Computed values

cubic Zn₄Pd₁₃Pr₆ (Im-3m)
functional: DFT-r2SCAN
remark: 4f moments left out
magnetic moment per atom: 0.00 Bohr magnetons per atom

SiO2: α-quartz with 2 C, 1 O and 2 H added, structure 276b90
functional: PBEsol
E − E_start: -0.03 eV

cubic Pd₆CaSb (Fm-3m)
functional: DFT-r2SCAN
enthalpy of formation: -0.49 eV per atom

orthorhombic HfCs₂O₃ (Cmcm)
functional: DFT-HSE06
enthalpy of formation: -2.38 eV per atom

NbSiSb (I4/mmm)
functional: DFT-r2SCAN
magnetic moment per atom: 0.00 Bohr magnetons per atom

GdNi3 (R-3m)
functional: DFT-r2SCAN
magnetic moment per atom: 1.64 Bohr magnetons per atom
lab value: saturation moment per atom 1.64 μB (probably not fully saturated)

hexagonal Y₂O₃ (P-3m1)
functional: TASK
calculated Eg^dir − Eg (TASK): 0.64 eV

W–18Mo–2Re strained −0.5% glide, +1% normal
functional: PBE in a virtual crystal
remark: counted from the easy core
energy of the hard-core configuration: 120 meV per b

RbKBi2O6 (R3)
functional: DFT-r2SCAN
calculated density: 5.97 g/cm3
formation energy ΔEcp relative to the most competing phases: 3 meV/atom
cohesive energy of the solid: 3.59 eV per atom

triclinic NbHgO₃ (P-1)
functional: r2SCAN+rVV10
calculated density: 7.63 g/cm3
formation energy ΔEcp relative to the most competing phases: 35 meV/atom
cohesive energy of the solid: 5.37 eV per atom

LiSr2CuO4 (I4/mmm)
functional: DFT-r2SCAN
shear modulus μ: 54 GPa
Young's modulus (Y): 137 GPa

tetragonal Pt₃LaB (P4mm)
functional: r2SCAN+rVV10
magnetic moment per atom: 0.00 Bohr magnetons per atom

orthorhombic ScEuF₅ (Immm)
functional: DFT-r2SCAN
volume per atom: 17.5 Å3/atom

orthorhombic InCl (Cmcm)
functional: DD-RSH-CAM with spin-orbit coupling
calculated lowest direct band-to-band transition energy minus band gap in DD-RSH-CAM: 0.13 eV

Si: silicon with 3 O and 1 Si added, structure 39cb1b
functional: PBEsol
E − E_start: -1.82 eV

tetragonal BiNaF₄ (I4₁/amd)
functional: DFT-r2SCAN
calculated density: 5.98 g/cm3
formation energy ΔEcp relative to the most competing phases: 14 meV/atom

In(OH)2F (Cc)
functional: DFT-r2SCAN
calculated density: 4.78 g/cm3
formation energy ΔEcp relative to the most competing phases: -15 meV/atom
cohesive energy of the solid: 3.98 eV per atom

(110)-oriented tetragonal Pd₂Zr surface (I4/mmm)
functional: DFT-r2SCAN
electron work function: 4.07 eV

(0001)-oriented rhombohedral LaSCl surface (R-3m)
functional: r2SCAN+rVV10
surface energy per unit area: 0.31 J/m²

hexagonal ThGe₂ (P6/mmm)
functional: r2SCAN+rVV10
calculated density: 9.27 g/cm3
formation energy ΔEcp relative to the most competing phases: 128 meV/atom
cohesive energy of the solid: 5.41 eV per atom
D(EF): 0.48 per eV per atom
lab value: ThGe2 (ZrSi2 type, Cmcm): density 8.66 g/cm³ (X-ray)

orthorhombic Mo₂BaAs₂ (Cmcm)
functional: DFT-r2SCAN
magnetic moment per atom: 0.00 Bohr magnetons per atom

Nb4WTe2S2 (C2/m)
functional: r2SCAN+rVV10
magnetic moment per atom: 0.00 Bohr magnetons per atom

ThCr2Si2-type Co₂LaSi₂
functional: DFT-PBE
magnetic moment per atom: 0.00 Bohr magnetons per atom

hcp Al (P63/mmc), (10-10) surface
functional: DFT-r2SCAN
electron work function: 4.20 eV
lab value: Al (Fm-3m): work function 4.1 eV (metal in Al-SiO2-Si contact)